DFT results

Q: What does ωB97M-V//r2SCAN+rVV10 give for the ligand transfer F* + Ga(CH3)3 → CH3* + GaF(CH3)2, which hands CH3 to a top In atom (originally bonded to 6 F) on InF3(01-12) (1.17 nm² cell) (remark: not checked against measurements; a ligand has nearly transferred in the adsorbed state)?
A: The E$_{ads}$ before reaction (negative = bound) is -1.28 eV.

Task: estimate the DFT-PBEsol result for the band of the torsion of CH3 bonded to three Rh (one mode per cell) at the reacting site after the step InMe3 → InMe2* + Me* on clean Rh(111) (1.0 nm² per periodic cell) (remark: such values missed their lab check in r2SCAN+rVV10; the product may have lower forms).
Answer: harmonic vibrational frequency 456 1/cm

Task: estimate the DFT-PBEsol result for the band of the O-H stretch of hydrogen-bonded OH bonded to Si (one mode per cell) at the reacting site before the step Y-O-H* + HfCl4 → Y-O-HfCl3* + HCl (earlier: YCp3 binds at O-H and loses Cp as CpH, then H2O replaces the grafted group's Cp with OH, releasing CpH (twice)) on low-cristobalite SiO$_{2}$(101) (single-silanol coverage: 4.9 nm⁻²) (1.6 nm² per periodic cell) (remark: one OH had gained or lost an atom beforehand, which the equation doesn't show).
Answer: mean bond distance of the stretching bonds 0.996 Å

Task: estimate the rev-vdW-DF2//r2SCAN+rVV10 result for the reaction I* + H* → HI(g) (recombinative desorption) at the two atoms of one dimer (Si-I and Ge-H) on otherwise hydrogen-covered silicon (001)-(2×1) surface (in-plane supercell area 2.36 nm²) (remark: not checked against measurements).
Answer: energy change of reaction, final state = separated products 2.48 eV, reaction energy to the adsorbed products, before desorption 2.03 eV and desorption energy of the volatile product 0.46 eV

Q: What does ωB97M-V/SMD//B3LYP-D4 give for the aqueous cleavage of the Si-Si bond of Si(SiH3)F2-SiH3 (a cluster model of silicon) by water (6 further explicit waters, in pure water, associative path) (remark: this method missed its lab check; in ωB97M-V/SMD it lies below a neighboring minimum, so is no barrier from that side)?
A: The ΔG‡ of TS3 (step with 2 H transfers) with respect to the separated reactants at 25 °C is 60.6 kJ/mol.

Task: estimate the rev-vdW-DF2 result for the surface step Ru(acac)3* + O* → Ru(acac)2* + CH$_{3}$C(O)$_{2}$CHC(CH$_{3}$)O* on the ruthenium (10$\bar{1}$1) surface (acac: acetylacetonate) (remark: the saddle is only one stage's, and another may be higher; the barrier may be far too high, as the path may not begin at the reactant's lowest pose; DFT didn't follow the whole path).
Answer: length of the breaking Ru-O bond in the transition state 2.97 Å, C-O bond length in the transition state (forming bond) 1.49 Å, imaginary frequency of the transition state (magnitude, rigid slab) 112 1/cm, q$_{Bader}$(ads) at the TS -2.13 e and ZPVE correction to the forward barrier height 0.06 eV

Q: What does r2SCAN-D4//ωB97X-D3(BJ) give for the gas-phase reaction Ru(acac)2(CO) + C6H5OH → RuH(OC6H5)(acac)2(CO) (second reactant: a molecular model of a phenolic hydroxyl; surface modeled: an oxidised carbon mask, or a resist; acac: acetylacetonate) (remark: not checked against measurements; the saddle lies below the product)?
A: The activation enthalpy at 298 K relative to the separated reactants on the singlet surface is 79.4 kJ/mol.

Task: estimate the HSE06 on r2SCAN geometries result for InN (P63mc) with O on 6.25% of the N sites (2.0×10²¹ cm⁻³) (periodic array of neutral dopants, at the undoped r2SCAN lattice, no spin-orbit coupling) (remark: this method missed its lab check).
Answer: calculated electron-induced band gap change in the pristine host (jellium model, equal carrier density) -0.182 eV, upward shift of the absorption onset energy (pristine host, same electron density, uniform neutralising background) 2.281 eV, optical effective mass m*$_{opt}$ of the dopant-free host with as many extra electrons and a uniform neutralizing background 0.514 m_0 and unscreened plasma energy E$_{p}$ of the undoped host with an equal conduction-electron density on a uniform positive background 2.32 eV